DFT results

1. Cr₂S₃ [R3̄c, #167]: DFT (r2SCAN) bulk over shear modulus 1.68, longitudinal sound speed 7.01 km/s, transverse sound speed 4.04 km/s, mean sound speed 4.49 km/s, Debye temperature 519 K, minimum lattice thermal conductivity 1.3 W/(m K)
2. GdCl₃·6H₂O [P2/c, #13]: r2SCAN+rVV10 bulk over shear modulus 2.47, longitudinal sound speed 4.02 km/s, transverse sound speed 2.06 km/s, mean sound speed 2.31 km/s, Debye temperature 310 K, minimum lattice thermal conductivity 0.92 W/(m K)
3. pyrochlore Sn₂Gd₂O₇: DFT (r2SCAN) bulk over shear modulus 1.87, longitudinal sound speed 6.42 km/s, transverse sound speed 3.59 km/s, mean sound speed 3.99 km/s, Debye temperature 505 K, minimum lattice thermal conductivity 1.4 W/(m K)
4. SnAg₆Sr₂ [P3̄m1, #164]: DFT (r2SCAN) (remark: metallic, and in good metals electrons carry most of the heat) bulk over shear modulus 6.61, longitudinal sound speed 3.03 km/s, transverse sound speed 1.08 km/s, mean sound speed 1.22 km/s, Debye temperature 128 K, minimum lattice thermal conductivity 0.36 W/(m K)
5. Nb₃BAs [Cmcm, #63]: DFT (r2SCAN) (remark: metallic, and in good metals electrons carry most of the heat) bulk over shear modulus 2.09, longitudinal sound speed 6.40 km/s, transverse sound speed 3.46 km/s, mean sound speed 3.86 km/s, Debye temperature 464 K, minimum lattice thermal conductivity 1.2 W/(m K)
6. Sn₆NiSc₂ [Cmmm, #65]: DFT (r2SCAN) (remark: metallic, and in good metals electrons carry most of the heat) bulk over shear modulus 1.66, longitudinal sound speed 4.33 km/s, transverse sound speed 2.50 km/s, mean sound speed 2.78 km/s, Debye temperature 293 K, minimum lattice thermal conductivity 0.65 W/(m K)
7. Bi₅Ba₈As [I4̄, #82]: r2SCAN+rVV10 (remark: metallic, and in good metals electrons carry most of the heat) bulk over shear modulus 2.14, longitudinal sound speed 2.69 km/s, transverse sound speed 1.44 km/s, mean sound speed 1.61 km/s, Debye temperature 139 K, minimum lattice thermal conductivity 0.26 W/(m K)
8. AlIr₂MgCa₂ [Ibam, #72]: DFT (r2SCAN) (remark: metallic, and in good metals electrons carry most of the heat) bulk over shear modulus 2.07, longitudinal sound speed 4.12 km/s, transverse sound speed 2.24 km/s, mean sound speed 2.49 km/s, Debye temperature 271 K, minimum lattice thermal conductivity 0.63 W/(m K)
9. Al₄NbY [F4̄3m, #216]: DFT (r2SCAN) (remark: metallic, and in good metals electrons carry most of the heat) bulk over shear modulus 1.33, longitudinal sound speed 7.10 km/s, transverse sound speed 4.34 km/s, mean sound speed 4.80 km/s, Debye temperature 546 K, minimum lattice thermal conductivity 1.3 W/(m K)
10. MnAg₄Ge₂S₇ [Cc, #9]: DFT (r2SCAN) bulk over shear modulus 3.67, longitudinal sound speed 4.06 km/s, transverse sound speed 1.81 km/s, mean sound speed 2.05 km/s, Debye temperature 217 K, minimum lattice thermal conductivity 0.54 W/(m K)
11. WMnNi6 [P4/mmm]: DFT (r2SCAN) (remark: metallic, and in good metals electrons carry most of the heat) bulk over shear modulus 2.03, longitudinal sound speed 5.83 km/s, transverse sound speed 3.17 km/s, mean sound speed 3.54 km/s, Debye temperature 468 K, minimum lattice thermal conductivity 1.3 W/(m K)
12. Cu₂La₃ [I4/mmm, #139]: DFT (r2SCAN) (remark: metallic, and in good metals electrons carry most of the heat) bulk over shear modulus 2.02, longitudinal sound speed 3.19 km/s, transverse sound speed 1.74 km/s, mean sound speed 1.94 km/s, Debye temperature 193 K, minimum lattice thermal conductivity 0.41 W/(m K)